Calculated properties

Iᵢ migration in dititanium nitride in P4₂/mnm was studied in r2SCAN+rVV10 on rescaled r2SCAN geometries (remark: not checked against measurements; the lowest interstitial has a host atom off its site, which may take a high barrier to reach; in the undisturbed crystal it would dissolve less, bind to vacancies more strongly and perhaps move faster; the small cell strains the interstitial, raising its energy; the small cell strains the saddle, raising its energy; reaching this path from the most stable site may cost more), where its classical migration barrier in the [001] direction (no zero-point correction) equals 0.53 eV and its energy barrier for [001] diffusion with zero-point vibrational energy from r2SCAN equals 0.53 eV.
Clᵢ migration in ruthenium(IV) oxide in P4₂/mnm (resting state: Cl_O + kicked-out O) was studied in r2SCAN+rVV10 on rescaled r2SCAN geometries (remark: not checked against measurements; run without spin, though r2SCAN would give the crystal moments; an unconverged hop may be higher; reaching this path from the most stable site may cost more), where its classical migration barrier in the [001] direction (no zero-point correction) equals 0.87 eV and its energy barrier for [001] diffusion with zero-point vibrational energy from r2SCAN equals 0.84 eV.